Computed values

Task: estimate the LDA (VWN) result for BrCl3CsMgRb (I4mm, tetragonal) (remark: doubtful: it includes the strain energy of another functional's geometry).
Answer: energy of mixing from RbCsMgCl4 and RbCsMgBr4 in the I4mm structure -10.54 meV/atom

Q: What does r2SCAN+D3(BJ) give for Br3ClCsMgRb (Imm2, orthorhombic) (remark: doubtful: it includes the strain energy of another functional's geometry)?
A: The energy of mixing from RbCsMgCl4 and RbCsMgBr4 in the I4mm structure is -9.206 meV/atom.